First-principles data

compound, case, functional, remark, result
m-HfO₂, "silicon–oxygen defect pair (Si_Hf–Oᵢ), charge -2, at a 3-fold site of O, C1 symmetry, local vibrational mode: the 2nd highest of 3", HSE06 at r2SCAN's lattice, "its lab check passed, but had no case like this", harmonic wavenumber 909 cm-1
the reaction H2* → 2 H* on Mo(110) precovered with 10.7 H per nm², 1.12 nm² cell, optB88-vdW//rev-vdW-DF2, not checked against measurements; it may split as it lands, reaction energy (each species adsorbed separately) -1.08 eV
4H-SiC, "silver at an interstitial site, total magnetic moment 1 μB for q = 0 and 0 μB for q = -1, metastable configuration at q = 0", DD-r2SCAN, "one charge is never the lowest (negative U); such barriers missed their lab check, and real ones can be far lower", classical capture barrier from the configuration-coordinate curves (electron capture at charge 0) 0.52 eV; Marcus capture barrier (electron capture at charge 0) 0.34 eV; Marcus capture barrier (hole capture at charge -1) 1.88 eV
a-WO₃ with 4.1 OH/nm² (W native oxide model), "reaction [C4H10O3P]* + Ru(tmm)(CO)3 → [C4H10O3P]Ru(tmm)(CO)2* + CO (Ru(tmm)(CO)3 = tricarbonyl(trimethylenemethane)ruthenium) at a full inhibitor layer of butylphosphonic acid (bound by BuPO3H2 + OH* → PC4H10O3* + H2O; 1.4 per nm²), less one molecule per cell,, 1.46 nm² surface unit cell, gas-phase pressure of 10 Pa", transition-state theory on HSE06-D3(BJ)//r2SCAN+rVV10, not checked against measurements; an unconfirmed saddle; one patch of a glass that a learned potential made; with estimated vibrations, "log10 of the net rate per site in s⁻¹, ignoring competing reactions (150 °C) -18.8; log10 of the net rate per site in s⁻¹, ignoring competing reactions (250 °C) -15.3; log10 of the net rate per site in s⁻¹, ignoring competing reactions (350 °C) -12.9"